First-principles data

| formula | symmetry | method | volume per atom [Å3/atom] |
|---|---|---|---|
| BaPbSiO3(SeO3) | P1, no. 1 | r²SCAN | 17 |